First-principles data

inward migration of atomic silicon at the (111) surface of platinum, Si at 2.1 at./nm², from its strongest binding site on the surface to its strongest within 2.15 Å below it
functional: BEEF-vdW + harmonic transition-state theory on rescaled rev-vdW-DF2 geometries and vibrations
remark: not checked against measurements; a lower route may have been missed; the saddle leads to a state with a displaced host atom
log10 of the rate constant in s⁻¹ (200 °C): 5.2
log10 of the rate constant in s⁻¹ (300 °C): 6.4
log10 of the rate constant in s⁻¹ (400 °C): 7.4

a-InGaZnO (In:Ga:Zn = 2:1:3), O atom (bonded to 2 Ga and 1 Zn; 4.00 Å from the defect) at an O vacancy (charge +2; the missing O was bonded to 2 In and 2 Zn; nearest metals Zn at 2.1 Å, In at 2.3 Å, In at 2.3 Å, Zn at 2.4 Å and Zn at 3.5 Å)
functional: DFT-r2SCAN
remark: such values missed their lab check; a learned potential made the glass
quadrupole coupling C_Q of ¹⁷O: 4.94 MHz
field-gradient asymmetry η: 0.67

bare a-Al2O3, C atom (bonded to 3 H and C) of intact adsorbed EtSH, surface concentration Γ = 0.90 nm⁻²
functional: r2SCAN ΔSCF on r2SCAN+rVV10 geometries
remark: its lab check passed, but had no case like this; one small patch, and a learned potential made the glass; at best metastable, as a reacted form is lower
core-level C 1s binding energy (from the vacuum level of the adsorbate-free surface, calibrated to one measured line): 290.98 eV

silicon, Ge_Si–Si_i, N↑ − N↓ equivalent to 1 μB at q = +1 and 0 μB at q = 0, higher-lying local minimum at q = 0
functional: DFT-HSE06
remark: one charge is never the lowest (negative U); it has rearranged away from the named sites; such values missed their lab check
relaxation energy (charge +1, from the geometry of charge 0): 0.34 eV
relaxation energy (charge 0, from the geometry of charge +1): 0.21 eV

a shorted capacitor of polar (Pca21) Hf0.5Zr0.5O2 (001) between Mo(110) electrodes, 8 cation planes thick, ordered alloy, bcc Mo strained to fit the film, abrupt single-domain model, polarization counted from cubic fluorite, with Pt in place of the metal of the electrode's first plane at its top interface
functional: LDA on r2SCAN+rVV10 geometries
remark: not checked against measurements; an electrode reconstructed
difference between the polarities in the two interfaces' mean electron barrier (polarized up minus down): 0.62 eV
energy difference between the polarities (polarized up minus down): -1.29 J/m²

SiO2-covered 4H-SiC(11-20), C atom (bonded to 3 C at 1.56 to 1.57 Å; 0.5 Å from the defect's centre; 6.5 Å into the 4H-SiC from the interface) at a Si vacancy (charge +1; spin moment 1 μB; 6.8 Å into the 4H-SiC from the interface) in a stack
functional: r2SCAN ΔSCF on HSE06 geometries
remark: atoms' shifts narrowly missed their lab check; one small model of the interface; the mean of any spin-split line; atoms move off their sites
core-level C 1s binding-energy shift (relative to the same atom without the defect): 2.57 eV

molybdenum disilicide [I4/mmm, no. 139], freestanding 2.27 nm (110) film, at 300 K, for charge transport in the [1-1-1] direction in a slab of 10 atomic planes
functional: PBEsol + non-self-consistent spin-orbit coupling on rescaled r2SCAN geometries
remark: not checked against measurements
ballistic conductance per width (Fermi level shifted by -0.2 eV): 5.99 G₀/nm
ballistic conductance per width (Fermi level shifted by -0.1 eV): 5.67 G₀/nm
ballistic conductance per width (Fermi level shifted by +0.1 eV): 8.53 G₀/nm
ballistic conductance per width (Fermi level shifted by +0.2 eV): 7.94 G₀/nm

diffusion of La along the Σ11 (113)[1-10] symmetric tilt GB in fcc Rh
functional: RPBE
remark: the same calculation in r2SCAN missed its lab check
segregation energy from its most stable site in bulk Rh (negative if bound): -1.59 eV